At the r2SCAN on r2SCAN+rVV10 geometries level, reacted Si2Cl6 (split into ClSi (on Ta), 5 × Cl (on Ta) and Si (on Ta)) on pristine tantalum (110) substrate (adsorbate coverage of 0.81 per nm²) (remark: other products may be lower) shows a work function Φ of the adsorbate/substrate system of 4.78 eV.
According to r2SCAN on r2SCAN+rVV10 geometries, reacted InCl3 (split into In (on Si) and 3 × Cl (on Ti)) on clean (001) face of TiSi2 in the C54 structure (adsorbate coverage of 0.64 per nm²) (remark: the thin slab distorts; the surface is metastable, as it has a lower form; other products may be lower) has a work function Φ of the adsorbate/substrate system of 4.33 eV.
According to r2SCAN on r2SCAN+rVV10 geometries, the adsorbed product of the step MoO2Cl2 → MoO2Cl* + Cl* on pristine gold (111) substrate (adsorbate coverage of 0.86 per nm²) (remark: the real surface's full reconstruction is left out; the product may have lower forms) has a work function Φ of the adsorbate/substrate system of 5.73 eV.
According to r2SCAN on r2SCAN+rVV10 geometries, reacted SiH4 (split into SiH (on Pt) and 3 × H (on Pt)) on bare Pt(111) (coverage 0.94 per nm²) (remark: other products may be lower) has a work function Φ of the adsorbate/substrate system of 5.27 eV.
According to r2SCAN on r2SCAN+rVV10 geometries, intact adsorbed PH3 on pristine cobalt (0001) substrate (adsorbate coverage of 1.19 per nm²) (remark: at best metastable, as a reacted form is lower) has a work function Φ of the adsorbate/substrate system of 4.36 eV.
At the r2SCAN on r2SCAN+rVV10 geometries level, intact adsorbed 2,2,6,6-tetramethyl-3,5-heptanedione (enol) on pristine molybdenum (110) substrate (adsorbate coverage of 0.65 per nm²) shows a work function Φ of the adsorbate/substrate system of 3.52 eV.
At the r2SCAN on r2SCAN+rVV10 geometries level, reacted O3 (split into HO2 (with H from the slab, on Ti) and O (on Ti)) on NH-terminated TiN(111) (1 ML of NH on the sites of the next N layer) (adsorbate coverage of 1.08 per nm²) (remark: an idealized termination; other products may be lower) shows a work function Φ of the adsorbate/substrate system of 4.93 eV.
At the r2SCAN on r2SCAN+rVV10 geometries level, reacted HCOOH (split into CH2O (on Ta) and O (on Ta)) on bare θ-TaN(0001), ending in Ta (adsorbate coverage of 1.12 per nm²) (remark: the surface is metastable, as it has a lower form; other products may be lower) shows a work function Φ of the adsorbate/substrate system of 4.78 eV.
At the r2SCAN on r2SCAN+rVV10 geometries level, intact adsorbed SiBr4 on Ir(111) surface with a 1/4 ML (2×2) oxygen overlayer in fcc hollow sites (adsorbate coverage of 0.98 per nm²) (remark: at best metastable, as a reacted form is lower) shows a work function Φ of the adsorbate/substrate system of 5.54 eV.